TASK run on As_Al near the interface of Al2O3-capped, cation-terminated In0.5Ga0.5As(001), 3.2 Å into the amorphous Al2O3 from interface 1, the upper cation-terminated (001) face of In0.5Ga0.5As against Al2O3, at a site bonded to 4 O (remark: one site in one model; not converged with the cell's size; the same calculation in HSE06 missed its lab check) finished: effective Hubbard correlation energy U of the defect at charge +1 = -2.49 eV